First-principles data

compound  system  functional  remark  reacting Ru···O separation at the transition state [Å]  reacting O···Ti separation at the transition state [Å]
bare (100) face of TiN  reaction RuO4 → RuO3* + O* at a full inhibitor layer of hexanethiol (bound by HexSH → C6H13S* + ½ H2; 5.6 per nm²), surface cell area 1.78 nm²  r2SCAN+rVV10  its electronic state is in doubt; other bonds change too; the inhibitors move aside, over an unknown barrier  2.54  3.35